Calculated properties

With DFT-HSE06, we obtain for a N-site vacancy in Ca(SCN)2 (calcium thiocyanate) (C2/c) a (0/+) defect level above the top of the valence band of 2.14 eV, a (0/+) defect level below the bottom of the conduction band of 2.46 eV, a (2-/0) defect level above the top of the valence band of 3.17 eV, a (2-/0) defect level below the bottom of the conduction band of 1.43 eV, a (3-/2-) defect level above the top of the valence band of 4.23 eV and a (3-/2-) defect level below the bottom of the conduction band of 0.37 eV.
With DFT-HSE06, we obtain for Ta-site Ni in orthorhombic tantalum(V) nitride (Wyckoff site 8f, x = 0, y = 0.13, z = 0.56) (remark: further charges may be stable) a (-/0) defect level above the top of the valence band of 0.00 eV, a (-/0) defect level below the bottom of the conduction band of 2.24 eV, a (2-/-) defect level above the top of the valence band of 0.68 eV, a (2-/-) defect level below the bottom of the conduction band of 1.56 eV, a (3-/2-) defect level above the top of the valence band of 1.05 eV and a (3-/2-) defect level below the bottom of the conduction band of 1.18 eV.
With r²SCAN+rVV10 with HSE06 band edges, we obtain for Sb-site O in KCdSb (P4/nmm) a (0/+) defect level above the top of the valence band of 0.36 eV and a (0/+) defect level below the bottom of the conduction band of 0.01 eV.
Calculations on Se-site Br in InSiSe3 (P-31m) with DD-RSH-CAM (remark: further charges may be stable) yield a (0/+) defect level above the top of the valence band of 1.89 eV and a (0/+) defect level below the bottom of the conduction band of 0.01 eV.